At the B2GP-PLYP-D3(BJ)//ωB97X-D3(BJ) level, the gas-phase dissociative electron attachment e⁻ + MoF5(NHMe) → MoF5⁻ + NHMe (remark: not checked against measurements) shows a thermodynamic threshold energy at 0 K of -0.83 eV.

At the r2SCAN ΔSCF on r2SCAN+rVV10 geometries level, an O atom (bonded to Ru, and to In of the surface) of intact adsorbed RuO4 on bare a-InGaZnO4 surface (adsorbed at a surface density of 0.86 × 10¹⁴ per cm²) (remark: its lab check passed, but had no case like this; one small patch, and a learned potential made the glass; less sure, as electrons probably drifted into a level that the hole pulls down) shows an O 1s binding energy (referenced to the vacuum level of the adsorbate-free surface, calibrated to one measured line) of 536.36 eV, an O 1s BE shift from the substrate signal of 0.32 eV and a final-state component of the O 1s CLS (referenced to the substrate line) of -1.12 eV.

At the r2SCAN+rVV10//rev-vdW-DF2 level, the cyclo-CH2CH2CHCHCH adsorption structure on HfN(100) with Hf/N surface termination (remark: the same calculation in rev-vdW-DF2 missed its lab check; the program warned about an electronic state) shows a reaction energy of formation from gaseous CH4 and gaseous H2 of 4.22 eV.

According to r2SCAN+rVV10//rev-vdW-DF2, the reaction AlBrI* → AlBr* + I* on Al/Sc-terminated Al3Sc(111) (remark: the same calculation in rev-vdW-DF2 missed its lab check) has an intrinsic activation energy of the surface step, from the adsorbed reactant of 0.05 eV.

At the HSE06 level, the molybdenum cobalt boride Mo2CoB2 (Immm, #71) (structure optimized with r2SCAN, axes chosen so that c > b > a) shows a G/A (ballistic) across (001) of 0.562 ×10¹⁵ S/m², a G/A (ballistic) across (100) of 0.692 ×10¹⁵ S/m², a G/A (ballistic) across (010) of 0.902 ×10¹⁵ S/m², a G/A (ballistic) across (110) of 0.749 ×10¹⁵ S/m², a G/A (ballistic) across (101) of 0.681 ×10¹⁵ S/m² and a G/A (ballistic) across (011) of 0.814 ×10¹⁵ S/m².

At the rev-vdW-DF2//r2SCAN+rVV10 level, the etch step (*O)SiF3 + NH3(g) → *OH + SiF3(NH2)(g) (NH3 breaking the last Si-O back bond; once the site has reacted with 2 HF) on a-SiO2 surface with OH coverage of 4.1 nm⁻² (at the Si atom initially coordinated to three F at 1.56, 1.57 and 1.57 Å and one O at 1.60 Å, breaking the 1.60 Å bond, 1.45 nm² supercell) (remark: r2SCAN+rVV10 missed its lab check on barriers; a higher saddle may lie on the way; one patch of a glass that a learned potential made; one site of one small amorphous model; the surface is metastable, as it has a lower form) shows an E_a (from the adsorbed state) of 1.57 eV, an E_TS (relative to separated reactants) of 0.65 eV and an E_a,rev (from adsorbed products) of 0.69 eV.

At the r2SCAN+rVV10 level, the reaction BH3(g) → BH2* + H* (dissociative adsorption) at the two atoms of one dimer (bare Ge and bare Ge) on clean Ge/Si(001)-(2×1) surface with three Ge layers on top (slab model with a 2.36 nm² lateral cell) (remark: not checked against measurements) shows a pre-reaction adsorption energy, negative when bound of -1.44 eV and a ΔE_rxn from the separated reactants to the product of -1.45 eV.

At the PBE0-D3(BJ)//ωB97X-D3(BJ) level, the gas-phase dissociation Fe(C2Me2)(CO)3 → Fe(C2Me2)(CO)2 + CO (C2Me2: 2-butyne) (remark: not checked against measurements; the double hybrid and the other functionals disagree) shows a 0 K bond dissociation energy of 1.27 eV.

According to RPBE//rev-vdW-DF2, SiCl/Mo(321) (remark: the same calculation in rev-vdW-DF2 missed its lab check; some starts fell apart, so it may be short-lived) has a formation energy referenced to gas-phase SiH4, HCl and H2 of -2.33 eV.

At the dielectric-dependent r2SCAN hybrid on r2SCAN geometries level, the Frank partial of vacancy type in InP (F-43m) (Burgers vector 1/3⟨111⟩, line along ⟨110⟩, fault plane (111), lowest core structure found, dipole array with cores 18 Å apart) (remark: not checked against measurements; a split core, whose energy depends on the cell) shows an average line energy of the In- and P-terminated dislocation cores, sum of core, elastic strain and fault terms of 0.808 eV/Å.

According to r2SCAN-D4/SMD//B3LYP-D4, the Si–O bond-breaking reaction in aqueous OH⁻ etching of strained SiO2, modeled at SiF2-O in the ring cluster SiF2O(SiH2O) (3 extra explicit H2O, [etchant] = 1 M, associative pathway) (remark: this method missed its lab check; no saddle was found, so a constrained structure stands in for it; in ωB97M-V/SMD it lies below a neighboring minimum, so is no barrier from that side) has a Gibbs free energy of the first transition state (Si-O bond formation and H transfer) relative to the separated reactants at 25 °C of 32.8 kJ mol⁻¹.

According to HSE06, monoclinic P21/c HfO2 with 6.25% cation-site Pb doping and 3.12% of O sites vacant for charge compensation (fully relaxed, single Hf30Pb2O62 SQS) (remark: not checked against measurements) has an average ion-clamped dielectric constant ε_∞ of 4.40.

According to r2SCAN+rVV10//rev-vdW-DF2, CH3C(C)C(CH)CH3/Ru(0001) (remark: the same calculation in rev-vdW-DF2 missed its lab check) has a reaction energy of formation from gaseous CH4 and gaseous H2 of 4.29 eV.

At the LAK on r2SCAN geometries level, a Zn atom (bonded to 5 O at 2.01 to 2.40 Å) in amorphous oxide with a metal composition of In:Ga:Zn = 1:1:2 (pristine, quenched model 2) (remark: such values missed their lab check; a learned potential made the glass) shows a QCC C_Q for Zn-67 of 7.0 MHz.

At the optB88-vdW//rev-vdW-DF2 level, Al–I bond scission on Al-terminated Al3Ti(110) (*Al(CH3CH(CH3)O)I2 → *Al(CH3CH(CH3)O)I + *I) (remark: this method puts whole depositions too far uphill) shows a reaction energy with each species adsorbed separately of 0.19 eV.

At the RPBE//rev-vdW-DF2 level, scandium monosilicide(021) (Cmcm, #63) (outer planes as cut: Si/Si/Sc/Sc at depths of 0.0/0.5/1.6/1.8 Å, axes: 4.0 × 9.9 × 3.7 Å) (remark: not checked against measurements) shows an electron work function of 4.83 eV.